Computed values

Calculations on Ag2 Cl1 I5 Na4 [C2/m] with HSE06 hybrid DFT (remark: doubtful: it includes the strain energy of another functional's geometry) yield a mixing energy relative to Na$_2$AgCl$_3$ and Na$_2$AgI$_3$ in the Immm structure of 2.005 meV/atom.